Calculated properties

| Crystal | Space group | Case | Functional | Remark | Result | experiment |
|---|---|---|---|---|---|---|
| Al1.25In0.75O3 | R-3c | random solid solution | DFT (r2SCAN) | - | mean nearest neighbour distances (In–O) 2.15 Å; mean nearest neighbour distances (Al–O) 1.96 Å | - |
| C14H18Cu2N2O14 (010) | P-1 | terminated by H (out of HO), with CH (out of CuCHO), 2 H, C, HO2N, 2 H, ON (out of HO2N), C, a half-occupied layer of H and CuCHO beneath, from the bulk band edges | hybrid DFT (HSE06) | - | electron affinity 2.95 eV | - |
| CoF2 | P42/mnm | - | r2SCAN+U | - | energy above hull 0.0 meV/atom; density 4.59 g/cm³ | density 4.43 g/cm³ |
| ZnAlON | Pmc2_1 | point defect Vac_{N}[0], in the nitrogen-rich limit | DFT (r2SCAN) | - | unrelaxed formation energy 4.54 eV | - |
| BaNi2Al9 | P6/mmm | Al_Ni + Ni_Al antisite pair, charge: 0 | DFT (r2SCAN) | - | energy to exchange two nearby atoms 2.57 eV | - |
| Mg2(SeO3)F2 | Pnma | point defect F_{i} | r2SCAN with HSE06 band edges | - | transition level above valence band (0/-1) 2.50 eV; transition level below conduction band (0/-1) 4.30 eV | - |
| AlNb4Te4Se4 (311) | F-43m | Nb-terminated, with Se, Se (out of TeSe2) and Nb beneath, from the bulk band edges | hybrid DFT (HSE06) | - | electron affinity 3.70 eV | - |
| monoclinic HfO2 | - | nearest-neighbor La_{Hf}–F_{O} pair | PBE0 | the host may rearrange around F_O–La_Hf(+2); the host may rearrange around La_Hf(+1) | binding energy (positive if they attract) (F_O(+1) + La_Hf(+1) → F_O–La_Hf(+2)) 0.20 eV | - |
| chalcopyrite ZnGeAs2 | - | vanadium incorporated on the Zn sublattice | r2SCAN with HSE06 band edges | - | unpaired electrons (charge +1) 2; unpaired electrons (charge 0) 3 | - |
| GeTe0.933Se0.067 | R3m | random alloy | hybrid DFT (HSE06) | - | calculated band gap 0.74 eV | - |
| Cu2ZnSiTe2S2 | C2 | vanadium incorporated on the Zn sublattice, Δμ at the growth limit of lowest defect ΔH_f | r2SCAN with HSE06 band edges | - | formation energy with Fermi level at valence band top (charge +2) 0.84 eV; formation energy with Fermi level at valence band top (charge +1) 0.43 eV; formation energy with Fermi level at valence band top (charge 0) 1.11 eV; formation energy with Fermi level at valence band top (charge -1) 2.91 eV; formation energy with Fermi level at valence band top (charge -2) 5.04 eV; formation energy with Fermi level at valence band top (charge -3) 7.00 eV | - |
| LuTaO4 | I41/a | (001) surface, ending in 2 O over LuTa | DFT (r2SCAN) | - | filled surface states above valence top 0.30 eV; tensile surface stress averaged over directions 2.0 N/m | - |